DFT results

We ran scalar-relativistic r2SCAN on an isolated neutral Nb–Lu atom pair (projectile: Nb, target: Lu at rest, energy: lab frame, scattering: classical, potential: repulsive part, state: lowest found) (remark: not checked against measurements) and found that its nuclear stopping cross section per target atom at a projectile energy of 153 eV is 330 eV Å², its nuclear stopping cross section per target atom at a projectile energy of 459 eV is 655 eV Å², its nuclear stopping cross section per target atom at a projectile energy of 1531 eV is 1280 eV Å² and its nuclear stopping cross section per target atom at a projectile energy of 4593 eV is 2140 eV Å².
When an isolated pair of neutral Sc atoms (lowest electronic state found, classical scattering by the repulsive part of the potential, Sc striking Sc at rest, by laboratory energy) is calculated with scalar-relativistic r2SCAN (remark: not checked against measurements), the nuclear stopping cross section per target atom at a projectile energy of 200 eV is 333 eV Å², the nuclear stopping cross section per target atom at a projectile energy of 600 eV is 577 eV Å², the nuclear stopping cross section per target atom at a projectile energy of 2000 eV is 964 eV Å² and the nuclear stopping cross section per target atom at a projectile energy of 6000 eV is 1330 eV Å².
When an isolated neutral Be–Ar atom pair (projectile: Be, target: Ar at rest, energy: lab frame, scattering: classical, potential: repulsive part, state: lowest found) is calculated with scalar-relativistic r2SCAN (remark: not checked against measurements), the nuclear stopping cross section per target atom at a projectile energy of 123 eV is 72.7 eV Å², the nuclear stopping cross section per target atom at a projectile energy of 368 eV is 98.6 eV Å², the nuclear stopping cross section per target atom at a projectile energy of 1226 eV is 125 eV Å² and the nuclear stopping cross section per target atom at a projectile energy of 3677 eV is 129 eV Å².
We ran scalar-relativistic r2SCAN on an isolated neutral I–Os atom pair (projectile: Os, target: I at rest, energy: lab frame, scattering: classical, potential: repulsive part, state: lowest found) (remark: not checked against measurements) and found that its nuclear stopping cross section per target atom at a projectile energy of 250 eV is 692 eV Å², its nuclear stopping cross section per target atom at a projectile energy of 750 eV is 1370 eV Å², its nuclear stopping cross section per target atom at a projectile energy of 2499 eV is 2620 eV Å² and its nuclear stopping cross section per target atom at a projectile energy of 7497 eV is 4420 eV Å².
When an isolated neutral Ag–Hf atom pair (projectile: Ag, target: Hf at rest, energy: lab frame, scattering: classical, potential: repulsive part, state: lowest found) is calculated with scalar-relativistic r2SCAN (remark: not checked against measurements), the nuclear stopping cross section per target atom at a projectile energy of 160 eV is 379 eV Å², the nuclear stopping cross section per target atom at a projectile energy of 481 eV is 747 eV Å², the nuclear stopping cross section per target atom at a projectile energy of 1604 eV is 1470 eV Å² and the nuclear stopping cross section per target atom at a projectile energy of 4813 eV is 2500 eV Å².
When an isolated pair of neutral Li and Pd atoms (lowest electronic state found, classical scattering by the repulsive part of the potential, Li striking Pd at rest, by laboratory energy) is calculated with scalar-relativistic r2SCAN (remark: not checked against measurements), the nuclear stopping cross section per target atom at a projectile energy of 107 eV is 23.4 eV Å², the nuclear stopping cross section per target atom at a projectile energy of 320 eV is 37.3 eV Å², the nuclear stopping cross section per target atom at a projectile energy of 1065 eV is 55.0 eV Å² and the nuclear stopping cross section per target atom at a projectile energy of 3196 eV is 65.7 eV Å².
We ran scalar-relativistic r2SCAN on an isolated neutral Zn–Ir atom pair (projectile: Ir, target: Zn at rest, energy: lab frame, scattering: classical, potential: repulsive part, state: lowest found) (remark: not checked against measurements) and found that its nuclear stopping cross section per target atom at a projectile energy of 394 eV is 660 eV Å², its nuclear stopping cross section per target atom at a projectile energy of 1182 eV is 1280 eV Å², its nuclear stopping cross section per target atom at a projectile energy of 3940 eV is 2450 eV Å² and its nuclear stopping cross section per target atom at a projectile energy of 11820 eV is 4160 eV Å².
When an isolated pair of neutral Ru and Pd atoms (lowest electronic state found, classical scattering by the repulsive part of the potential, Pd striking Ru at rest, by laboratory energy) is calculated with scalar-relativistic r2SCAN (remark: not checked against measurements), the nuclear stopping cross section per target atom at a projectile energy of 205 eV is 476 eV Å², the nuclear stopping cross section per target atom at a projectile energy of 616 eV is 942 eV Å², the nuclear stopping cross section per target atom at a projectile energy of 2053 eV is 1850 eV Å² and the nuclear stopping cross section per target atom at a projectile energy of 6159 eV is 3060 eV Å².